Simulation summary

r2SCAN meta-GGA run on Ag₃MgAl₃S₇ (R3, #146) finished: B0 = 67 GPa
r2SCAN+rVV10 run on MgAl₂Te₄ (Pna2₁, #33) finished: B0 = 29 GPa
r2SCAN+rVV10 run on C₄N₅S₃ (P2₁/c, #14) finished: B0 = 20 GPa
r2SCAN meta-GGA run on HfTiRu₂ (Fm3̄m, #225) finished: B0 = 217 GPa
r2SCAN meta-GGA run on YScZrPbB₃N (P6̄m2, #187) finished: B0 = 126 GPa
r2SCAN meta-GGA run on Li2Mg5Ga4Te12 (P1) finished: B0 = 22 GPa
r2SCAN meta-GGA run on SrSc₇As₄S₄ (Pmmm, #47) finished: B0 = 87 GPa
r2SCAN meta-GGA run on Sc₃NbO (Pm3̄m, #221) finished: B0 = 106 GPa